r2SCAN+rVV10 run on antipolar Pbca-HfO₂ with 12.5% of the host cations replaced by bismuth and 3.12% of the oxygen sites left vacant to compensate, zero external stress, random alloy modelled by one Hf₂₈Bi₄O₆₂ SQS finished: average AIM (Bader) charge of Bi = 1.97 e, average AIM (Bader) charge of Hf = 2.72 e, average AIM (Bader) charge of O = -1.36 e